{"compound": "reduced-density amorphous InGaZnO4 (ρ = 5.53 g cm⁻³)", "system": "O atom (bonded to 1 In and 3 Ga; 3.56 Å from the defect) at interstitial H (charge -1; as a hydroxyl; nearest metals Zn at 2.4 Å, In at 2.5 Å, In at 2.5 Å, In at 2.6 Å and Ga at 2.9 Å)", "method": "LAK on r2SCAN geometries", "remark": "such values missed their lab check; a learned potential made the glass; it may ionize in a larger cell; metals trap two of the electrons, and in HSE06 such forms are almost never as stable as charge +1", "quadrupole coupling C_Q of ¹⁷O [MHz]": 3.67}
{"compound": "In-Zn-O in the amorphous phase (In:Zn at. ratio 1:1)", "system": "O atom (bonded to 2 In and 2 Zn; 3.63 Å from the defect) at an O vacancy (charge 0; the missing O was bonded to 1 In and 3 Zn; nearest metals Zn at 1.4 Å, Zn at 1.8 Å, Zn at 1.9 Å, In at 2.3 Å and Zn at 3.0 Å)", "method": "HSE06 on r2SCAN geometries", "remark": "such values missed their lab check; a learned potential made the glass", "quadrupole coupling C_Q of ¹⁷O [MHz]": 2.46}
{"compound": "amorphous oxide with a metal composition of In:Ga:Zn = 3:1:2", "system": "O atom (bonded to 3 In; 3.38 Å from the defect) at interstitial H (charge +1; as a hydroxyl; nearest metals Ga at 2.4 Å, In at 2.6 Å, In at 2.6 Å, Zn at 2.7 Å and In at 2.8 Å)", "method": "LAK on r2SCAN geometries", "remark": "such values missed their lab check; a learned potential made the glass", "quadrupole coupling C_Q of ¹⁷O [MHz]": 5.32}
{"compound": "amorphous oxide with a metal composition of In:Ga:Zn = 2:1:1", "system": "O atom (bonded to 3 In at 2.01 to 2.13 Å), defect-free, melt-quenched sample 7", "method": "HSE06 on r2SCAN geometries", "remark": "such values missed their lab check; a learned potential made the glass", "quadrupole coupling C_Q of ¹⁷O [MHz]": 4.96}
{"compound": "In-Ga-O in the amorphous phase (In:Ga at. ratio 2:1)", "system": "O atom (bonded to 1 In and 2 Ga; 3.30 Å from the defect) at an O vacancy holding two H (charge +2; as one H on metal and a hydroxyl; the missing O was bonded to 4 In; nearest metals In at 2.1 Å, In at 2.2 Å, In at 2.3 Å, In at 2.6 Å and In at 3.6 Å)", "method": "DFT-r2SCAN", "remark": "such values missed their lab check; a learned potential made the glass", "quadrupole coupling C_Q of ¹⁷O [MHz]": 4.83, "field-gradient asymmetry η": 0.26}
{"compound": "In-Ga-O in the amorphous phase (In:Ga at. ratio 1:1)", "system": "O atom (bonded to 3 In and 1 Ga; 3.72 Å from the defect) at interstitial H (charge -1; as H on metal; nearest metals Ga at 1.7 Å, In at 2.0 Å, Ga at 3.3 Å, In at 3.3 Å and In at 3.4 Å)", "method": "LAK on r2SCAN geometries", "remark": "such values missed their lab check; a learned potential made the glass; usually not the lowest form at this charge", "quadrupole coupling C_Q of ¹⁷O [MHz]": -1.27}
{"compound": "amorphous oxide with a metal composition of In:Ga:Zn = 1:3:6", "system": "O atom (bonded to 1 In, 1 Ga and 1 Zn at 1.85 to 2.30 Å), defect-free, melt-quenched sample 4", "method": "r2SCAN with semicore states", "remark": "such values missed their lab check; a learned potential made the glass", "quadrupole coupling C_Q of ¹⁷O [MHz]": 4.18}
{"compound": "amorphous oxide with a metal composition of In:Ga:Zn = 1:2:1", "system": "O atom (bonded to 1 Ga and 3 Zn at 1.86 to 2.17 Å), defect-free, melt-quenched sample 3", "method": "DFT-r2SCAN", "remark": "such values missed their lab check; a learned potential made the glass", "quadrupole coupling C_Q of ¹⁷O [MHz]": 1.75, "field-gradient asymmetry η": 0.87}
{"compound": "amorphous oxide with a metal composition of In:Ga:Zn = 5:1:6", "system": "O atom (bonded to 2 In and 2 Zn; 2.30 Å from the defect) at an O vacancy holding one H (charge -1; as H on metal; the missing O was bonded to 2 In and 2 Zn; nearest metals In at 1.6 Å, In at 1.9 Å, In at 2.5 Å, Zn at 2.5 Å and Zn at 2.8 Å)", "method": "LAK on r2SCAN geometries", "remark": "such values missed their lab check; a learned potential made the glass; it may ionize in a larger cell; metals trap two of the electrons, and in HSE06 such forms are almost never as stable as charge +1; includes a lasting rearrangement of the glass", "quadrupole coupling C_Q of ¹⁷O [MHz]": 3.10}
{"compound": "amorphous In-Ga-Zn oxide (In:Ga:Zn = 2:1:2)", "system": "O atom (bonded to 4 In; 2.57 Å from the defect) at interstitial H (charge -1; as H on metal; nearest metals Ga at 1.7 Å, In at 1.9 Å, In at 3.0 Å, Ga at 3.0 Å and In at 3.2 Å)", "method": "LAK on r2SCAN geometries", "remark": "such values missed their lab check; a learned potential made the glass; usually not the lowest form at this charge", "quadrupole coupling C_Q of ¹⁷O [MHz]": -1.80}
{"compound": "amorphous In-Ga-Zn oxide (In:Ga:Zn = 2:2:1)", "system": "O atom (bonded to 1 In, 2 Ga and 1 Zn at 1.86 to 2.18 Å), defect-free, quenched sample 1", "method": "DFT-r2SCAN", "remark": "such values missed their lab check; a learned potential made the glass", "quadrupole coupling C_Q of ¹⁷O [MHz]": -3.32, "field-gradient asymmetry η": 0.83}
{"compound": "In-Zn-O in the amorphous phase (In:Zn at. ratio 2:1)", "system": "O atom (bonded to 4 In; 2.60 Å from the defect) at an O vacancy (charge +2; the missing O was bonded to 3 In and 1 Zn; nearest metals Zn at 1.9 Å, In at 2.3 Å, In at 2.6 Å, In at 2.7 Å and In at 3.2 Å)", "method": "HSE06 on r2SCAN geometries", "remark": "such values missed their lab check; a learned potential made the glass", "quadrupole coupling C_Q of ¹⁷O [MHz]": 4.37}
{"compound": "amorphous In-Ga oxide (In:Ga = 1:5)", "system": "O atom (bonded to 3 Ga; 2.91 Å from the defect) at an O vacancy holding one H (charge +1; as H on metal; the missing O was bonded to 1 In and 2 Ga; nearest metals Ga at 1.8 Å, In at 2.2 Å, Ga at 2.3 Å, Ga at 3.4 Å and Ga at 3.7 Å)", "method": "DFT-r2SCAN", "remark": "such values missed their lab check; a learned potential made the glass", "quadrupole coupling C_Q of ¹⁷O [MHz]": 6.60, "field-gradient asymmetry η": 0.28}
{"compound": "amorphous oxide with a metal composition of In:Ga:Zn = 5:1:3", "system": "O atom (bonded to 1 In and 2 Ga; 1.65 Å from the defect) at interstitial H (charge -1; as a hydroxyl; nearest metals Ga at 2.4 Å, In at 2.4 Å, In at 2.7 Å, Ga at 2.9 Å and In at 2.9 Å)", "method": "DFT-r2SCAN", "remark": "such values missed their lab check; a learned potential made the glass; the structure isn't a minimum in HSE06; metals trap two of the electrons, and in HSE06 such forms are almost never as stable as charge +1; includes a lasting rearrangement of the glass", "quadrupole coupling C_Q of ¹⁷O [MHz]": 4.92, "field-gradient asymmetry η": 0.48}
{"compound": "amorphous oxide with a metal composition of In:Ga:Zn = 1:1:2", "system": "O atom (bonded to 2 In and 2 Zn; 2.81 Å from the defect) at interstitial H (charge -1; as H on metal; nearest metals Zn at 1.7 Å, In at 2.0 Å, Zn at 2.5 Å, Ga at 3.1 Å and Zn at 3.1 Å)", "method": "HSE06 on r2SCAN geometries", "remark": "such values missed their lab check; a learned potential made the glass; usually not the lowest form at this charge", "quadrupole coupling C_Q of ¹⁷O [MHz]": 0.92}
{"compound": "amorphous In-Ga-Zn oxide (In:Ga:Zn = 1:1:4)", "system": "O atom (neighbours Zn at 1.97 Å (which has 3 O), Zn at 1.99 Å (4 O), In at 2.12 Å (6 O), Zn at 2.15 Å (4 O); H at 2.24 Å; 2.04 Å from the defect) at an O vacancy holding one H (charge -1; as H on metal; the missing O was bonded to 4 Zn; nearest metals Zn at 1.5 Å, Zn at 1.7 Å, In at 2.1 Å, Zn at 2.7 Å and Zn at 3.3 Å)", "method": "HSE06 on r2SCAN geometries", "remark": "such values missed their lab check; a learned potential made the glass; it may ionize in a larger cell; metals trap two of the electrons, and in HSE06 such forms are almost never as stable as charge +1", "quadrupole coupling C_Q of ¹⁷O [MHz]": 2.04, "field-gradient asymmetry η": 0.71}
{"compound": "amorphous oxide with a metal composition of In:Ga:Zn = 10:1:1", "system": "O atom (bonded to 4 In at 2.09 to 2.46 Å), defect-free, melt-quenched sample 1", "method": "LAK on r2SCAN geometries", "remark": "such values missed their lab check; a learned potential made the glass; the sign means little, as η is near 1", "quadrupole coupling C_Q of ¹⁷O [MHz]": 2.08}
{"compound": "amorphous oxide with a metal composition of In:Ga:Zn = 4:2:3", "system": "O atom (bonded to 1 In and 2 Zn; 2.22 Å from the defect) at an O vacancy (charge +2; the missing O was bonded to 2 In and 2 Ga; nearest metals Ga at 2.3 Å, In at 2.3 Å, Ga at 2.6 Å, In at 2.6 Å and In at 3.4 Å)", "method": "DFT-r2SCAN", "remark": "such values missed their lab check; a learned potential made the glass; the sign means little, as η is near 1", "quadrupole coupling C_Q of ¹⁷O [MHz]": 4.28, "field-gradient asymmetry η": 1}